Simulation summary

Task: estimate the HSE06 (partly with r2SCAN force constants) + T-matrix and Boltzmann transport result for a Ge-for-C substitution in 3C-silicon carbide (F-43m) (defect density 1e20 cm-3, +2 charge state, 2 unpaired spins, electron-phonon scattering not included) (remark: the same calculation in r2SCAN missed its lab check on dopants that give free carriers; the defect's scattering is probably a little low; leaves out scattering by the defect's spin or reorientation; rough, as its electronic state depends on the k-points).
Answer: mean defect scattering rate of 2 THz phonons 0.83 ns⁻¹, mean defect scattering rate of 3 THz phonons 7.7 ns⁻¹, mean defect scattering rate of 4 THz phonons 160 ns⁻¹, mean defect scattering rate of 6 THz phonons 150 ns⁻¹, mean defect scattering rate of 8 THz phonons 180 ns⁻¹ and mean defect scattering rate of 12 THz phonons 140 ns⁻¹

Task: estimate the HSE06 (partly with r2SCAN force constants) + T-matrix and Boltzmann transport result for a Fe-for-Ga substitution in β-gallium oxide (C2/m) (defect density 1e20 cm⁻³, oct. Ga site, charge state 0, 2S = 5) (remark: the same calculation in r2SCAN missed its lab check; leaves out scattering by the defect's spin or reorientation; the change in the bonds probably reaches beyond the atoms calculated).
Answer: mean defect scattering rate of 1.5 THz phonons 0.065 ns⁻¹, mean defect scattering rate of 2 THz phonons 0.24 ns⁻¹, mean defect scattering rate of 3 THz phonons 0.66 ns⁻¹, mean defect scattering rate of 4 THz phonons 2.8 ns⁻¹ and mean defect scattering rate of 6 THz phonons 3.1 ns⁻¹

Q: What does r2SCAN + T-matrix and Boltzmann transport give for Mg on C's site in C (Fd-3m) (charge -2, no free-carrier scattering, 1e20 defects/cm³) (remark: this method missed its lab check on dopants that give free carriers)?
A: The mean defect scattering rate of 4 THz phonons is 0.56 ns⁻¹, the mean defect scattering rate of 6 THz phonons is 4.2 ns⁻¹, the mean defect scattering rate of 8 THz phonons is 53 ns⁻¹, the mean defect scattering rate of 12 THz phonons is 120 ns⁻¹, the mean defect scattering rate of 16 THz phonons is 170 ns⁻¹ and the mean defect scattering rate of 24 THz phonons is 120 ns⁻¹.